{"formula": "monoclinic HfO2", "sg": "P21/c", "case": "Nb on Hf's site, charge -1, spin 1, about C1 symmetry, nucleus: Hf with 7 O at 2.05 to 2.26 Å, 3.39 Å from the atom with the most spin", "xc": "HSE06", "remark": "hardly checked against measurements for such a metal; the isotropic part lacks core polarization", "principal ¹⁷⁷Hf hyperfine value (smallest in size) [MHz]": 3.32, "principal ¹⁷⁷Hf hyperfine value (middle in size) [MHz]": 3.51, "principal ¹⁷⁷Hf hyperfine value (largest in size) [MHz]": 3.68}